formula; symmetry; system; functional; ionisation energy [eV]; lab value
Au3F8; P21/c; (100) surface; r2SCAN+D4; 8.2; -
hexagonal AcN; P63mc; (11-20) slab; r2SCAN+rVV10; 1.9; -
PbFCl-type BiOBr; -; (001) slab; r2SCAN+rVV10; 7.4; BiOBr (P4/nmm): ionisation energy 5.94 eV (as-prepared powder, UPS)
BaZrTeO6; P-31c; (0001) surface; r²SCAN; 4.8; -
InB3O6; Ibam; (011) surface; r²SCAN; 8.5; -
cubic Bi3Ba4; I-43d; (100) slab; r²SCAN; 2.5; -
marcasite FeS2; Pnnm; (101) surface, no spin; r²SCAN; 5.0; -
trigonal Cu2SrGeS4; P3221; (0001) slab; r²SCAN; 3.7; -
orthorhombic Ag5SbS4; Cmc21; (100) slab; r2SCAN+rVV10; 5.2; -
MgO; -; (100) slab; r²SCAN; 5.4; ionisation energy 6.7 eV (rock-salt, (100) face)
LiHg2GaS4; I-42m; (001) surface; r2SCAN+rVV10; 6.1; -
monoclinic ThTl2Te3; C2/m; (001) slab; r2SCAN+rVV10; 4.4; -